* YSc2Ge (I4/mcm): r2SCAN formation energy -0.38 eV per atom
* orthorhombic NiZrSnO₆ (Pca2₁): r2SCAN+U+rVV10 formation energy -2.07 eV per atom
* tetragonal Ti₇MnAl₂₄ (P4/mmm): r2SCAN formation energy -0.40 eV per atom
* Cs3InBi2 (Ibam): r2SCAN+rVV10 formation energy -0.54 eV per atom
* InTaN (I4/mmm): r2SCAN formation energy -0.68 eV per atom
* Y2Ru2O7 (Fd-3m): r2SCAN formation energy -2.46 eV per atom
* monoclinic SrRh₂Ge₄ (C2/m): r2SCAN formation energy -0.39 eV per atom
* triclinic BiCuNi₂O₆ (P1̄): r2SCAN+U+rVV10 formation energy -0.96 eV per atom
* SrCoO2F (Imma): r2SCAN+U formation energy -2.38 eV per atom
* triclinic Sr₂WO₄S (P1̄): r2SCAN formation energy -2.72 eV per atom
* monoclinic BaRh₂Ge₂As₄ (Pc): r2SCAN formation energy -0.49 eV per atom
* tetragonal FePd₂Be₃ (P4/mmm): r2SCAN formation energy -0.35 eV per atom
* triclinic Au₅Ge₃F (P1): r2SCAN formation energy -0.30 eV per atom
* orthorhombic Sc₅Si₂Bi₂ (Cmce): r2SCAN+rVV10 formation energy -0.87 eV per atom
* tetragonal Li₂CaF₄ (I422): r2SCAN+rVV10 formation energy -3.51 eV per atom
* orthorhombic BiPaCl₈ (Pnma): rev-vdW-DF2 formation energy -1.61 eV per atom